Formula, System, Functional, Remark, "ω_harm of the guest (highest mode, fixed host) [1/cm]", 2nd highest guest harmonic frequency in the frozen-host approximation [1/cm], "ω_harm of the guest (3rd highest mode, fixed host) [1/cm]", Harmonic wavenumber ν̃ of the 4th highest guest mode in a rigid glass matrix [1/cm], Harmonic wavenumber ν̃ of the 5th highest guest mode in a rigid glass matrix [1/cm], Harmonic wavenumber ν̃ of the 6th highest guest mode in a rigid glass matrix [1/cm]
densified amorphous SiO2, "one HCl molecule, at one cell's lowest site, centred 2.38 Å from the nearest atom of the undisturbed glass, closest contact H to O 1.89 Å, at rest", r2SCAN+rVV10, "the glass is a bond-switching model; for the intact gas, which may also react with the glass", 2700, 500, 380, 230, 110, 100